First-principles data

Task: estimate the DFT (LDA) result for monoclinic K₂BrI in C2/m.
Answer: average distance from Br to its 6 nearest neighbors 3.229 Å